{"formula": "Sc4Ir3Pd", "sg": "#65", "xc": "DFT-r2SCAN", "crystal density [g/cm³]": 10.56, "average nearest-neighbor distance ⟨dNN⟩ [Å]": 2.790, "unit-cell edge length a [Å]": 6.376, "length of lattice vector b [Å]": 13.36, "lattice parameter c [Å]": 3.184, "average distance from the Ir site to its 8 nearest neighbors [Å]": 2.796}
{"formula": "ZnSnBr6", "sg": "#148", "xc": "DFT-PBEsol", "crystal density [g/cm³]": 5.037, "average nearest-neighbor distance ⟨dNN⟩ [Å]": 2.609, "unit-cell edge length a [Å]": 6.538, "lattice parameter c [Å]": 17.73, "average distance from the Br site to its 2 nearest neighbors [Å]": 2.625}
{"formula": "MnCoAl2", "sg": "#123", "xc": "DFT-PBEsol", "crystal density [g/cm³]": 5.914, "average nearest-neighbor distance ⟨dNN⟩ [Å]": 2.483, "unit-cell edge length a [Å]": 4.064, "lattice parameter c [Å]": 2.853, "average distance from the Al site to its 12 nearest neighbors [Å]": 2.610}
{"formula": "CuS", "sg": "#216", "xc": "DFT-r2SCAN", "crystal density [g/cm³]": 4.606, "average nearest-neighbor distance ⟨dNN⟩ [Å]": 2.237, "unit-cell edge length a [Å]": 5.166, "shortest interatomic distance involving Cu [Å]": 2.237, "measured": "CuS (hexagonal, P63/mmc): density = 4.64 g/cm³; CuS (zincblende, F-43m): a = 5.387 Å (film, electron diffraction)"}
{"formula": "FeNi8Au2", "sg": "#12", "xc": "DFT-PBEsol", "crystal density [g/cm³]": 11.85, "average nearest-neighbor distance ⟨dNN⟩ [Å]": 2.441, "unit-cell edge length a [Å]": 13.05, "length of lattice vector b [Å]": 3.594, "lattice parameter c [Å]": 5.719, "∠(a, c) of the conventional cell [deg]": 106.0}
{"formula": "Xe", "sg": "#229", "xc": "HSE06+D3", "crystal density [g/cm³]": 3.002, "average nearest-neighbor distance ⟨dNN⟩ [Å]": 4.552, "unit-cell edge length a [Å]": 5.257, "average distance from the Xe site to its 8 nearest neighbors [Å]": 4.552, "measured": "Xe (fcc, Fm-3m): density = 3.78 g/cm³"}
{"formula": "WTeO6", "sg": "#147", "xc": "DFT-r2SCAN", "crystal density [g/cm³]": 6.970, "average nearest-neighbor distance ⟨dNN⟩ [Å]": 1.905, "unit-cell edge length a [Å]": 5.064, "lattice parameter c [Å]": 13.11}
{"formula": "HfNi4S4", "sg": "#121", "xc": "DFT-r2SCAN", "crystal density [g/cm³]": 6.081, "average nearest-neighbor distance ⟨dNN⟩ [Å]": 2.221, "unit-cell edge length a [Å]": 5.329, "lattice parameter c [Å]": 10.41, "average distance from the Hf site to its 4 nearest neighbors [Å]": 2.392}